Simulation summary

HSE06 on r2SCAN+rVV10 geometries gives t-Hf0.5Zr0.5O2:Sr (P42/nmc) with 6.25% Sr on the cation sublattice and 3.12% charge-compensating V_O on the O sublattice (epitaxial constraint: polar phase (001), biaxial strain +2%, orientation of lowest energy for this phase, 1 SQS, Hf15Zr15Sr2O62) (remark: not checked against measurements; the tetragonal cell is distorted, and is tetragonal only on average) a calculated band gap (counting any defect levels) of 5.59 eV.
r2SCAN gives O_i at the Ga core of the vacancy-type Frank partial in cubic gallium arsenide (F-43m, No. 216) (b = 1/3⟨111⟩, line direction ⟨110⟩, stacking fault on (111), lowest-energy core structure found, one defect per 16.0 Å of dislocation line) (remark: not checked against measurements) a (0/-2) transition level above the bulk valence band maximum for the defect at the dislocation core of 0.67 eV.